PBEsol on r2SCAN+rVV10 geometries predicts that a free-standing (-111) film of 6 cation layers cut from monoclinic (P21/c) HfO2 (bare, doped with 1 Zr for Hf per 44 Å² cell, dopants in the outermost cation layer) (remark: not checked against measurements) has a solution energy (taking up monoclinic ZrO2 and giving off monoclinic HfO2) of -0.117 eV per Zr and a vacuum-level offset of the doped film minus that of the undoped film (dopant-side face relative to the opposite face) of -0.05 eV.